Ca2PtNiN (space group P4/mmm), Pb dopant on a Pt site (PbPt), 1 in 6 / PBEsol / density of states within about 0.4 eV of the Fermi energy 0.476 states/eV per atom
Ti2W2C3 (space group R3m), Hf dopant on a Ti site (HfTi) (3-fold site), 1 in 8 / PBEsol / density of states within about 0.4 eV of the Fermi energy 0.437 states/eV per atom
Hf2FePdCu2Al2 (space group Pmm2) / r2SCAN / density of states within about 0.4 eV of the Fermi energy 0.430 states/eV per atom / maximum atom-resolved spin moment 1.960 μ_B
1T-NbTe2 (space group P-3m1) / rSCAN / density of states within about 0.4 eV of the Fermi energy 0.560 states/eV per atom